DFT results

YCu2O4 (space group #88) was studied in GGA-PBEsol, where its near-Fermi-level density of states (DOS, window half-width ≈ 0.4 eV) equals 0.397 states/eV per atom, its spin polarization around the Fermi energy equals 23.85 % and its highest spin moment of any atom equals 0.229 Bohr magnetons.
Within r²SCAN, La2BiS (space group R-3m) is found to have a near-Fermi-level density of states (DOS, window half-width ≈ 0.4 eV) of 0.445 states/eV per atom.
Within HSE, the neutral As_{Se} defect (site 2 of 3) in Y6AsSe5 (space group #12) (36-atom cell) is found to have a near-Fermi-level density of states (DOS, window half-width ≈ 0.4 eV) of 0.375 states/eV per atom.
The neutral Mo_{Cr} defect in Mo3Cr (space group #223) (32-atom cell) was studied in r2SCAN-L, where its near-Fermi-level density of states (DOS, window half-width ≈ 0.4 eV) equals 0.751 states/eV per atom.
A neutral Mo-on-Si antisite (next to 1 Mo, 5 Si and 4 Zr) in Zr2MoSi6 (space group C222) (36-atom cell) was studied in r²SCAN, where its near-Fermi-level density of states (DOS, window half-width ≈ 0.4 eV) equals 0.338 states/eV per atom.
Within r2SCAN+SOC, SrZn4Ge3 (space group P4/mmm) is found to have a near-Fermi-level density of states (DOS, window half-width ≈ 0.4 eV) of 0.200 states/eV per atom.
CaYPd4In2 (space group #187) was studied in r2SCAN+rVV10, where its near-Fermi-level density of states (DOS, window half-width ≈ 0.4 eV) equals 0.470 states/eV per atom.
Mg6La2Si3 (space group #157) was studied in AM05, where its near-Fermi-level density of states (DOS, window half-width ≈ 0.4 eV) equals 0.243 states/eV per atom.
Au12Ag3Cu (space group #123) was studied in SOGGA11, where its near-Fermi-level density of states (DOS, window half-width ≈ 0.4 eV) equals 0.294 states/eV per atom.
Ti4Ru5Si (space group #123) was studied in r2SCAN+SOC, where its near-Fermi-level density of states (DOS, window half-width ≈ 0.4 eV) equals 0.212 states/eV per atom.
ordered Mg3In0.5Al0.5 (space group #123) was studied in GGA-PBEsol, where its near-Fermi-level density of states (DOS, window half-width ≈ 0.4 eV) equals 0.416 states/eV per atom.
Within r²SCAN, Nb5Se4 (space group #87) is found to have a near-Fermi-level density of states (DOS, window half-width ≈ 0.4 eV) of 0.517 states/eV per atom.
Within HSEsol, the Pt_{Pd} defect in SrMgPdSi2 (space group #119) (1 in 5) is found to have a near-Fermi-level density of states (DOS, window half-width ≈ 0.4 eV) of 0.275 states/eV per atom.
Within N12, vanadium substituting for Pt in Cu3Au-type PtCu3 (1 in 8) is found to have a near-Fermi-level density of states (DOS, window half-width ≈ 0.4 eV) of 0.460 states/eV per atom, a spin polarization around the Fermi energy of 12.97 % and a highest spin moment of any atom of 1.938 Bohr magnetons.
Within MS-B86bl, the neutral V_{Ca} defect in Ca2MgPt7P3 (space group #119) (26-atom cell) is found to have a near-Fermi-level density of states (DOS, window half-width ≈ 0.4 eV) of 0.357 states/eV per atom.
Within HSE, Ti2Pd3 (space group #63) is found to have a near-Fermi-level density of states (DOS, window half-width ≈ 0.4 eV) of 0.505 states/eV per atom.
The Bi_{Se} defect (next to 3 Zr) in Zr2TiSe3Te3 (space group #8) (1 in 9) was studied in rVV10, where its near-Fermi-level density of states (DOS, window half-width ≈ 0.4 eV) equals 0.422 states/eV per atom.
The neutral Y_{i} defect in YNbSn (space group #129) (24-atom cell) was studied in optB88-vdW, where its near-Fermi-level density of states (DOS, window half-width ≈ 0.4 eV) equals 0.731 states/eV per atom.
Hf2TaS5Te (space group P3m1) was studied in TASK, where its near-Fermi-level density of states (DOS, window half-width ≈ 0.4 eV) equals 0.290 states/eV per atom.
The Cd_{Ga} defect in niobium gallium carbide (Nb2GaC) (space group #166) (1 in 7) was studied in vdW-DF3-opt2, where its near-Fermi-level density of states (DOS, window half-width ≈ 0.4 eV) equals 0.445 states/eV per atom.
The Pd_{Ni} defect (site 3 of 3) in Fe4RhNi3 (space group #51) (1 in 12) was studied in r²SCAN, where its near-Fermi-level density of states (DOS, window half-width ≈ 0.4 eV) equals 0.744 states/eV per atom, its spin polarization around the Fermi energy equals -56.65 %, its total spin moment ms of the cell equals 56.2 Bohr magnetons and its highest spin moment of any atom equals 3.023 Bohr magnetons.
The neutral Mo_{Se} defect in NbMoSeTe3 (space group #156) (24-atom cell) was studied in BEEF-vdW, where its near-Fermi-level density of states (DOS, window half-width ≈ 0.4 eV) equals 0.255 states/eV per atom, its total spin moment ms of the cell equals 0.001 Bohr magnetons and its highest spin moment of any atom equals 0.000 Bohr magnetons.
The neutral V_{Zr} defect in HfZr4C4 (space group #87) (36-atom cell) was studied in HSE, where its near-Fermi-level density of states (DOS, window half-width ≈ 0.4 eV) equals 0.213 states/eV per atom.
MnNiSn4 (space group #97) was studied in GGA-PBEsol, where its near-Fermi-level density of states (DOS, window half-width ≈ 0.4 eV) equals 0.644 states/eV per atom, its spin polarization around the Fermi energy equals -26.46 %, its highest spin moment of any atom equals 2.210 Bohr magnetons and its mixing enthalpy with respect to I4/mcm NiSn2 and I4/mcm MnSn2 equals 11.58 meV/atom.